Calculated properties

r2SCAN+U run on Ba3 Mo1 O6 in P21/c finished: shear modulus = 30 GPa, Young's modulus = 83 GPa